Calculated properties

When an Ir$_3$Si$_5$(10$\bar{1}$) slab (space group P2$_1$/c) (terminated by 4 Si, with Ir beneath) is calculated with r²SCAN, the isotropic surface stress f (tensile positive) is -0.1 N/m.